Computed values

- clean Cu(111) surface versus an a-HfO2 surface with 6.7 OH groups per nm², initial uptake of (cyclopentadienyl)tris(dimethylamido)hafnium after the inhibitor methanethiol (100 Pa; a layer with a one-molecule gap in each cell wherever it stays), at 10 Pa precursor: transition-state theory on r²SCAN+rVV10 (no better than guessing on published processes) (remark: this method missed its lab check on sticking probabilities; first steps on ideal surfaces, not a film's selectivity; one patch of a glass that a learned potential made; this approach missed its lab check on selectivity; uptake on HfO2 may be too low) log10 of the Cu(111)/HfO2 uptake rate ratio at 150 °C -5.6